{"formula": "SiF3CH3(ads) → SiF2CH3(ads) + F(ads) on hexagonal MoSi2(10-11) (Si termination)", "xc": "harmonic transition-state theory on optB88-vdW//rev-vdW-DF2", "remark": "the same calculation in rev-vdW-DF2 missed its lab check on barriers", "log10(kf/s⁻¹) at 200 °C": -0.9, "log10(kf/s⁻¹) at 300 °C": 1.2, "log10(kf/s⁻¹) at 400 °C": 2.8, "log10 of the reverse rate constant in s⁻¹ at 300 °C, per site at unit coverages": 2.6, "base-10 logarithm of the reactive sticking coefficient at 300 °C": -11.0}
{"formula": "CHC* → CH* + C* on the Mo/N-terminated β-Mo2N(001) surface", "xc": "harmonic transition-state theory on RPBE//rev-vdW-DF2", "remark": "the saddle has no imaginary mode on a rigid slab; a much lower path may exist", "log10(kf/s⁻¹) at 200 °C": -5.2, "log10(kf/s⁻¹) at 300 °C": -2.1, "log10(kf/s⁻¹) at 400 °C": 0.0, "log10 of the reverse rate constant in s⁻¹ at 300 °C, per site at unit coverages": -11.7}
{"formula": "the reaction Ru(C6H6)(chd)* → Ru(chd)* + C6H6* on Ru(0001) precovered with 7.5 O per nm²", "case": "1.59 nm² cell, chd: 1,3-cyclohexadiene", "xc": "harmonic transition-state theory on r²SCAN+rVV10//rev-vdW-DF2", "remark": "the same calculation in rev-vdW-DF2 missed its lab check on clean surfaces' barriers; DFT didn't follow the whole path; the saddle is mainly another motion than the bond's breaking; may be too fast, as any rise to the separated fragments isn't counted", "log10(kf/s⁻¹) at 200 °C": -0.3, "log10(kf/s⁻¹) at 300 °C": 1.9, "log10(kf/s⁻¹) at 400 °C": 3.5}
{"formula": "reaction Cu(C2H5)* + H* → Cu* + C2H6* on Al-terminated θ-CuAl2(001)", "xc": "harmonic transition-state theory on r²SCAN+rVV10//rev-vdW-DF2", "remark": "the same calculation in rev-vdW-DF2 missed its lab check on barriers; a lower minimum lies just before the saddle", "200 °C forward rate constant per site at unit coverages, log10(k/s⁻¹)": 6.8, "300 °C forward rate constant per site at unit coverages, log10(k/s⁻¹)": 7.8, "400 °C forward rate constant per site at unit coverages, log10(k/s⁻¹)": 8.6}
{"formula": "the reaction O3* → O2* + O* on Rh(211)", "xc": "harmonic transition-state theory on rev-vdW-DF2", "remark": "this method missed its lab check on barriers; it probably has a faster way to split; no saddle, as the path falls straight to the products", "log10(kf/s⁻¹) at 200 °C": 11.3, "log10(kf/s⁻¹) at 300 °C": 11.3, "log10(kf/s⁻¹) at 400 °C": 11.4, "log10 of the reverse rate constant in s⁻¹ at 300 °C, per site at unit coverages": -12.1, "base-10 logarithm of the reactive sticking coefficient at 300 °C": 0.0}
{"formula": "Mo(CH2CHCH2)(CO)2* dissociation into Mo(CO)2* and CH2CHCH2* on Mo(321)", "xc": "harmonic transition-state theory on rev-vdW-DF2", "remark": "this method missed its lab check on barriers; the barrier may be far too high, as the path may not begin at the reactant's lowest pose; DFT didn't follow the whole path", "log10(kf/s⁻¹) at 200 °C": 3.6, "log10(kf/s⁻¹) at 300 °C": 5.2, "log10(kf/s⁻¹) at 400 °C": 6.4, "log10 of the reverse rate constant in s⁻¹ at 300 °C, per site at unit coverages": 3.4}
{"formula": "the reaction CH3CH(CH2)CH3* → CH3CH(CH)CH3* + H* on Al-terminated γ-TiAl(110)", "xc": "harmonic transition-state theory on optB88-vdW//rev-vdW-DF2", "remark": "the same calculation in rev-vdW-DF2 missed its lab check on barriers", "log10(kf/s⁻¹) at 200 °C": 4.3, "log10(kf/s⁻¹) at 300 °C": 5.7, "log10(kf/s⁻¹) at 400 °C": 6.6, "log10 of the reverse rate constant in s⁻¹ at 300 °C, per site at unit coverages": 2.1}
{"formula": "CHCCHC* dissociation into CCHC* and CH* on Ni(111)", "xc": "harmonic transition-state theory on optB88-vdW//rev-vdW-DF2", "remark": "the same calculation in rev-vdW-DF2 missed its lab check on barriers", "log10(kf/s⁻¹) at 200 °C": -0.1, "log10(kf/s⁻¹) at 300 °C": 2.1, "log10(kf/s⁻¹) at 400 °C": 3.7, "log10 of the reverse rate constant in s⁻¹ at 300 °C, per site at unit coverages": 5.4}
{"formula": "decomposition of surface-bound CFO to surface-bound CO and fluorine adatom on W(110)", "xc": "harmonic transition-state theory on r²SCAN+rVV10//rev-vdW-DF2", "remark": "the same calculation in rev-vdW-DF2 missed its lab check on barriers", "log10(kf/s⁻¹) at 200 °C": 10.2, "log10(kf/s⁻¹) at 300 °C": 10.7, "log10(kf/s⁻¹) at 400 °C": 11.0, "log10 of the reverse rate constant in s⁻¹ at 300 °C, per site at unit coverages": -1.9}
{"formula": "reaction Ti(CH3)2Cp2* → Ti(CH3)Cp2* + CH3* on Si-terminated C49-TiSi2(021) (axes a < c < b)", "xc": "harmonic transition-state theory on rev-vdW-DF2", "remark": "this method missed its lab check on barriers; only an estimate, as no saddle converged", "log10(kf/s⁻¹) at 200 °C": 8.4, "log10(kf/s⁻¹) at 300 °C": 9.0, "log10(kf/s⁻¹) at 400 °C": 9.4, "log10 of the reverse rate constant in s⁻¹ at 300 °C, per site at unit coverages": 3.2, "base-10 logarithm of the reactive sticking coefficient at 300 °C": 0.0}
{"formula": "ε-TaN(10-11) surface reaction Ta(CH3)2(ad) + H(ad) → Ta(CH3)(ad) + CH4(ad) (N termination)", "xc": "harmonic transition-state theory on RPBE//rev-vdW-DF2", "remark": "the saddle is only one stage's, and another may be higher; DFT didn't follow the whole path", "200 °C forward rate constant per site at unit coverages, log10(k/s⁻¹)": -4.6, "300 °C forward rate constant per site at unit coverages, log10(k/s⁻¹)": -1.4, "400 °C forward rate constant per site at unit coverages, log10(k/s⁻¹)": 0.9, "log10 of the reverse rate constant in s⁻¹ at 300 °C, per site at unit coverages": 4.0}
{"formula": "the reaction Al(CH3CH(CH2)CH3)F2* → Al(CH3CH(CH2)CH3)F* + F* on Al/Ni-terminated NiAl(110)", "xc": "harmonic transition-state theory on r²SCAN+rVV10//rev-vdW-DF2", "remark": "the same calculation in rev-vdW-DF2 missed its lab check on barriers; no saddle was found on the path", "log10(kf/s⁻¹) at 200 °C": 5.2, "log10(kf/s⁻¹) at 300 °C": 6.8, "log10(kf/s⁻¹) at 400 °C": 8.0, "log10 of the reverse rate constant in s⁻¹ at 300 °C, per site at unit coverages": 13.1, "base-10 logarithm of the reactive sticking coefficient at 300 °C": 0.0}
{"formula": "reaction AlCpCl* → Al(Cp)* + Cl* on Al/Rh-terminated RhAl(110)", "xc": "harmonic transition-state theory on optB88-vdW//rev-vdW-DF2", "remark": "the same calculation in rev-vdW-DF2 missed its lab check on barriers", "log10(kf/s⁻¹) at 200 °C": 8.9, "log10(kf/s⁻¹) at 300 °C": 9.8, "log10(kf/s⁻¹) at 400 °C": 10.5, "log10 of the reverse rate constant in s⁻¹ at 300 °C, per site at unit coverages": 9.4}
{"formula": "the reaction TiI4* + AlCl3* → AlCl3I* + TiI3* on Al-terminated Al3Ti(110)", "xc": "harmonic transition-state theory on optB88-vdW//rev-vdW-DF2", "remark": "the same calculation in rev-vdW-DF2 missed its lab check on barriers; the program warned about an electronic state; only an estimate, as no saddle converged", "200 °C forward rate constant per site at unit coverages, log10(k/s⁻¹)": -1.4, "300 °C forward rate constant per site at unit coverages, log10(k/s⁻¹)": 1.1, "400 °C forward rate constant per site at unit coverages, log10(k/s⁻¹)": 2.9, "log10 of the reverse rate constant in s⁻¹ at 300 °C, per site at unit coverages": 6.1}
{"formula": "AlH3(N(CH3)3)* → AlH2(N(CH3)3)* + H* on Ir(111)", "xc": "harmonic transition-state theory on optB88-vdW//rev-vdW-DF2", "remark": "the same calculation in rev-vdW-DF2 missed its lab check on barriers; it probably has a faster way to split", "log10(kf/s⁻¹) at 200 °C": 12.2, "log10(kf/s⁻¹) at 300 °C": 12.4, "log10(kf/s⁻¹) at 400 °C": 12.5, "log10 of the reverse rate constant in s⁻¹ at 300 °C, per site at unit coverages": 11.3, "base-10 logarithm of the reactive sticking coefficient at 300 °C": 0.0}
{"formula": "surface decomposition of CH3C(O)CHC(CH2)O* to CH3C(O)CHC(CH)O* + H* on the Si termination of CoSi2(111)", "xc": "harmonic transition-state theory on optB88-vdW//rev-vdW-DF2", "remark": "the same calculation in rev-vdW-DF2 missed its lab check on barriers; the surface itself rearranges", "log10(kf/s⁻¹) at 200 °C": 5.1, "log10(kf/s⁻¹) at 300 °C": 6.5, "log10(kf/s⁻¹) at 400 °C": 7.5, "log10 of the reverse rate constant in s⁻¹ at 300 °C, per site at unit coverages": 6.3}